When SiH2I2 adsorbed on bare TiN(100) (coverage 0.86 per nm², intact) is calculated with vdW-DF2 (remark: partly dissociated, with a bond stretched by over 18%), the shortest bond from adsorbate I to surface Ti is 2.92 Å.